DFT results

Within DFT-PBEsol, P/graphene (single adatom) (remark: not checked against measurements; functionals disagree on its spin) is found to have an adsorption energy from the free atom (negative if bound) of -0.167 eV.
the Cu monomer on a monolayer of Pt strained pseudomorphically to W(110) was studied in r²SCAN+rVV10 (remark: this method missed its lab check on metal adatoms; the added element's arrangement is assumed), where its adsorption energy from the free atom (negative if bound) equals -3.435 eV.
Within r²SCAN+rVV10, one copper adatom on a 1×1 commensurate rhenium overlayer two atomic layers thick on Ru(0001) (remark: this method missed its lab check on metal adatoms; the added element's arrangement is assumed) is found to have an adsorption energy from the free atom (negative if bound) of -3.730 eV.
a single W adatom on Mo(110) with Co in a quarter of its top layer was studied in RPBE (remark: the same calculation in r2SCAN+rVV10 missed its lab check on metal adatoms; the added element's arrangement is assumed), where its adsorption energy from the free atom (negative if bound) equals -6.283 eV.